DFT results

[DFT-HSE06] KIn₂ (Imma) (remark: without LO-TO splitting): highest phonon wavenumber at q = 0 (without LO–TO splitting) = 128 1/cm
[DFT-HSE06] LaPt₅Al₂ (I4/mmm) (remark: without LO-TO splitting): highest phonon wavenumber at q = 0 (without LO–TO splitting) = 342 1/cm
[PET-OMat-S (machine-learned potential)] Ta₄N₃ (I4/mmm), +1.6% uniaxial strain along [001] (remark: without LO-TO splitting): highest phonon wavenumber at q = 0 (without LO–TO splitting) = 584 1/cm
[DFT-PBEsol] Cr2GaC (C2/m) (remark: doubtful: it relaxed to a cell whose proportions differ from the given one's by over 8%; without LO-TO splitting): highest phonon wavenumber at q = 0 (without LO–TO splitting) = 713 1/cm